Computed values

wurtzite gallium mononitride (P6$_{3}$mc), (Cd$_\text{Ga}$ + Cd$_\text{Ga}$) complex, charge +1, spin 3/2, about C1 symmetry, nucleus: Cd with 4 N at 2.12 to 2.23 Å, part of the defect, 2.17 Å from the atom with the most spin by r²SCAN on HSE06 geometries (remark: the isotropic part lacks core polarization) -> ¹¹¹Cd isotropic hyperfine coupling constant 153 MHz, anisotropic ¹¹¹Cd hyperfine coupling constant b (A∥ = a + 2b) 5.42 MHz